First-principles data

- Ga1 N1, defect pair of a substitutional S impurity at the N site and the Ga vacancy (S_N–V_Ga), μ_tot(q = +1) = 3 μB, μ_tot(q = 0) = 2 μB, q = 0 in a metastable atomic configuration: HSE (remark: the spin is unsure; the carrier changes its orbital on the way; such barriers missed their lab check, and real ones can be far lower) ΔE_b for e⁻ capture (Marcus), initial charge state +1 0.92 eV, classical h⁺ capture barrier (CCD curve crossing, q_initial = 0) 0.15 eV, Marcus barrier for hole capture in charge state 0 0.14 eV
- monoclinic HfO2 (space group P2_1/c, #14), defect pair of a substitutional Ba impurity at the Hf site and H at an interstitial site (Ba_Hf–H_i), total magnetic moment 1 μB for q = -2 and 0 μB for q = -3: DD-r2SCAN (remark: one charge is never the lowest (negative U); such barriers missed their lab check, and real ones can be far lower) ΔE_b for e⁻ capture (Marcus), initial charge state -2 0.45 eV
- 4H-SiC (space group P63mc), Be on Si's site next to Cl on C's site, on the hexagonal site of C and the quasi-cubic site of Si, net spin 0 μB at charge +1 and 1 μB at charge 0, in a metastable form at charge +1: DD-r2SCAN (remark: the carrier changes its orbital on the way; such barriers missed their lab check, and real ones can be far lower) ΔE_b for e⁻ capture (Marcus), initial charge state +1 0.01 eV, Marcus barrier for hole capture in charge state 0 1.45 eV
- α-quartz SiO2 (space group P3221), P on Si's site next to interstitial H, net spin 1 μB at charge +1 and 0 μB at charge 0, in a metastable form at charge +1: HISS (remark: one charge is never the lowest (negative U); one vibration describes it poorly; such barriers missed their lab check, and real ones can be far lower) Marcus barrier for hole capture in charge state 0 0.00 eV